{"compound": "an α-In2Se3-type monolayer of In2SSe2 (S-In-Se-In-Se from the bottom)", "system": "the polar form is the one with its fourfold metal below, uniform polarization reversal at fixed lattice", "method": "DFT-LDA", "remark": "not checked against measurements", "Eb (polar → reversed) [meV per 5-atom cell]": 33.14, "reversed-to-polar switching barrier [meV per 5-atom cell]": 26.61}